{"compound": "CdPd3O4", "space_group": "Pm-3n, No. 223", "system": "free carriers (electrons)", "method": "r²SCAN + SOC", "remark": "The undoped crystal's own electrons and holes change the coefficient by 10 μV/K or more up to 10²¹ per cm³ at 300 K, up to 10²¹ at 600 K and up to 10²¹ at 900 K, and the second set's often at heavier doping and lower temperature too. Those values, of which some even have their sign reversed, hang on the overlap, and on giving electrons and holes the same relaxation time. r2SCAN can close a real gap", "Seebeck coefficient S at T = 300 K and doping concentration 1e+18 cm⁻³ [uV/K]": -11, "Seebeck coefficient S at T = 300 K and doping concentration 1e+19 cm⁻³ [uV/K]": -13, "Seebeck coefficient S at T = 300 K and doping concentration 1e+20 cm⁻³ [uV/K]": -33, "Seebeck coefficient S at T = 300 K and doping concentration 1e+21 cm⁻³ [uV/K]": -56}
{"compound": "Mg3ZnO4", "space_group": "R-3m, No. 166", "system": "hole transport", "method": "HSE06 + SOC", "Seebeck coefficient S at T = 300 K and doping concentration 1e+18 cm⁻³ [uV/K]": 689, "Seebeck coefficient S at T = 300 K and doping concentration 1e+19 cm⁻³ [uV/K]": 491, "Seebeck coefficient S at T = 300 K and doping concentration 1e+20 cm⁻³ [uV/K]": 295, "Seebeck coefficient S at T = 300 K and doping concentration 1e+21 cm⁻³ [uV/K]": 115}
{"compound": "YBi2O4Br", "space_group": "P4/mmm, No. 123", "system": "free carriers (electrons)", "method": "HSE06 + SOC", "Seebeck coefficient S at T = 300 K and doping concentration 1e+18 cm⁻³ [uV/K]": -342, "Seebeck coefficient S at T = 300 K and doping concentration 1e+19 cm⁻³ [uV/K]": -159, "Seebeck coefficient S at T = 300 K and doping concentration 1e+20 cm⁻³ [uV/K]": -44}
{"compound": "ThGa2", "space_group": "I4_1/amd, No. 141", "system": "free carriers (electrons)", "method": "HSE06 + SOC", "Seebeck coefficient S at T = 300 K and doping concentration 1e+18 cm⁻³ [uV/K]": -4, "Seebeck coefficient S at T = 300 K and doping concentration 1e+19 cm⁻³ [uV/K]": -40, "Seebeck coefficient S at T = 300 K and doping concentration 1e+20 cm⁻³ [uV/K]": -139, "Seebeck coefficient S at T = 300 K and doping concentration 1e+21 cm⁻³ [uV/K]": -61}
{"compound": "monoclinic La2Ti2O7", "system": "hole transport", "method": "r²SCAN + SOC", "remark": "The holes are so heavy that they may hop rather than move in bands, which the calculation assumes", "Seebeck coefficient S at T = 300 K and doping concentration 1e+18 cm⁻³ [uV/K]": 695, "Seebeck coefficient S at T = 300 K and doping concentration 1e+19 cm⁻³ [uV/K]": 497, "Seebeck coefficient S at T = 300 K and doping concentration 1e+20 cm⁻³ [uV/K]": 301, "Seebeck coefficient S at T = 300 K and doping concentration 1e+21 cm⁻³ [uV/K]": 117}
{"compound": "SrGaAsO", "space_group": "P6_3mc, No. 186", "system": "hole transport", "method": "HSE06 + SOC", "Seebeck coefficient S at T = 300 K and doping concentration 1e+18 cm⁻³ [uV/K]": 388, "Seebeck coefficient S at T = 300 K and doping concentration 1e+19 cm⁻³ [uV/K]": 204, "Seebeck coefficient S at T = 300 K and doping concentration 1e+20 cm⁻³ [uV/K]": 87, "Seebeck coefficient S at T = 300 K and doping concentration 1e+21 cm⁻³ [uV/K]": 40}
{"compound": "orthorhombic Bi2Se3", "space_group": "Pnma, No. 62", "system": "hole transport", "method": "r²SCAN + SOC", "remark": "The undoped crystal's own electrons and holes change the coefficient by 10 μV/K or more up to 10¹⁸ per cm³ at 600 K and up to 10¹⁹ at 900 K, and the second set's often at heavier doping and lower temperature too. Those values, of which some even have their sign reversed, hang on the gap, and on giving electrons and holes the same relaxation time. r2SCAN usually makes a gap too narrow. HSE06 gives these bands a gap of 0.99 eV", "Seebeck coefficient S at T = 300 K and doping concentration 1e+18 cm⁻³ [uV/K]": 587, "Seebeck coefficient S at T = 300 K and doping concentration 1e+19 cm⁻³ [uV/K]": 389, "Seebeck coefficient S at T = 300 K and doping concentration 1e+20 cm⁻³ [uV/K]": 198, "Seebeck coefficient S at T = 300 K and doping concentration 1e+21 cm⁻³ [uV/K]": 70}
{"compound": "MgZn2(AsO4)2", "space_group": "P2_1/c, No. 14", "system": "free carriers (electrons)", "method": "HSE06 + SOC", "Seebeck coefficient S at T = 300 K and doping concentration 1e+18 cm⁻³ [uV/K]": -373, "Seebeck coefficient S at T = 300 K and doping concentration 1e+19 cm⁻³ [uV/K]": -186, "Seebeck coefficient S at T = 300 K and doping concentration 1e+20 cm⁻³ [uV/K]": -55}
{"compound": "AgAl3As2Te2", "space_group": "P-4m2, No. 115", "system": "hole transport", "method": "r²SCAN + SOC", "remark": "The undoped crystal's own electrons and holes change the coefficient by 10 μV/K or more up to 10¹⁸ per cm³ at 900 K, and the second set's often at heavier doping and lower temperature too. Those values hang on the gap, and on giving electrons and holes the same relaxation time. r2SCAN usually makes a gap too narrow. HSE06 gives these bands a gap of 1.46 eV", "Seebeck coefficient S at T = 300 K and doping concentration 1e+18 cm⁻³ [uV/K]": 655, "Seebeck coefficient S at T = 300 K and doping concentration 1e+19 cm⁻³ [uV/K]": 458, "Seebeck coefficient S at T = 300 K and doping concentration 1e+20 cm⁻³ [uV/K]": 263, "Seebeck coefficient S at T = 300 K and doping concentration 1e+21 cm⁻³ [uV/K]": 79}
{"compound": "Ba3Hf2Se7", "space_group": "I4/mmm, No. 139", "system": "hole transport", "method": "r²SCAN + SOC", "remark": "The undoped crystal's own electrons and holes change the coefficient by 10 μV/K or more up to 10¹⁸ per cm³ at 600 K and up to 10¹⁹ at 900 K, and the second set's often at heavier doping and lower temperature too. Those values, of which some even have their sign reversed, hang on the gap, and on giving electrons and holes the same relaxation time. r2SCAN usually makes a gap too narrow. HSE06 gives these bands a gap of 0.94 eV", "Seebeck coefficient S at T = 300 K and doping concentration 1e+18 cm⁻³ [uV/K]": 517, "Seebeck coefficient S at T = 300 K and doping concentration 1e+19 cm⁻³ [uV/K]": 320, "Seebeck coefficient S at T = 300 K and doping concentration 1e+20 cm⁻³ [uV/K]": 140, "Seebeck coefficient S at T = 300 K and doping concentration 1e+21 cm⁻³ [uV/K]": 90}
{"compound": "ADP (NH6PO4)", "space_group": "I-42d, No. 122", "system": "hole transport", "method": "r²SCAN + SOC", "remark": "The holes are so heavy that they may hop rather than move in bands, which the calculation assumes", "Seebeck coefficient S at T = 300 K and doping concentration 1e+18 cm⁻³ [uV/K]": 820, "Seebeck coefficient S at T = 300 K and doping concentration 1e+19 cm⁻³ [uV/K]": 621, "Seebeck coefficient S at T = 300 K and doping concentration 1e+20 cm⁻³ [uV/K]": 423, "Seebeck coefficient S at T = 300 K and doping concentration 1e+21 cm⁻³ [uV/K]": 227}
{"compound": "ZnIn3AsSe4", "space_group": "P1, No. 1", "system": "free carriers (electrons)", "method": "r²SCAN + SOC", "Seebeck coefficient S at T = 300 K and doping concentration 1e+18 cm⁻³ [uV/K]": -230, "Seebeck coefficient S at T = 300 K and doping concentration 1e+19 cm⁻³ [uV/K]": -81, "Seebeck coefficient S at T = 300 K and doping concentration 1e+20 cm⁻³ [uV/K]": -23}